We ran r2SCAN+rVV10//rev-vdW-DF2 on the reaction Ni(CH2CHCH2)(Cp)* → Ni(CH2CCH2)(Cp)* + H* on Ni-terminated δ-Ni2Si(100) (axes b < a < c) precovered with 2.9 N(CH3)2 per nm² (supercell area of 1.05 nm²) (remark: the same calculation in rev-vdW-DF2 missed its lab check on clean surfaces' barriers; the layer rearranges into a higher form than its reference, and a lower one may exist) and found that its apparent activation energy relative to the gas-phase reactant is -0.56 eV.
When an O atom (bonded to 1 Ga and 2 Zn; 2.54 Å from the defect) at an O vacancy with one H 2.2 Å away (charge -1; as H on metal; the missing O was bonded to 3 Ga; the metals nearest to the vacant site are Ga at 1.6 Å, Ga at 1.6 Å, Ga at 2.5 Å, Ga at 3.2 Å and Ga at 3.3 Å) in amorphous 1:3:2 indium-gallium-zinc oxide is calculated with r²SCAN (remark: such values missed their lab check; a learned potential made the glass; metals trap two of the electrons, and in HSE06 such forms are almost never as stable as charge +1; the sign means little, as η is near 1), the ¹⁷O NMR quadrupolar coupling parameter C_Q is 4.48 MHz and the quadrupole asymmetry parameter η is 0.91.
When the reaction CH3CO* → CH3* + CO* on Rh(111) precovered with 11.9 O per nm² (1.01 nm² cell) is calculated with rev-vdW-DF2 (remark: this method missed its lab check on clean surfaces' barriers), the Ea from the adsorbed reactant is 1.29 eV, the reverse reaction barrier with respect to separately adsorbed products is 1.65 eV and the transition-state energy relative to that on the clean surface, both referenced to the gas phase is 1.00 eV.
We ran rev-vdW-DF2 on r2SCAN+rVV10 geometries on an isolated Cl atom on unsupported monolayer WSe2 (1H phase) with one upper-surface Se vacancy (deposited from below, where it comes to rest) and found that its net spin magnetisation is 1 μ_B.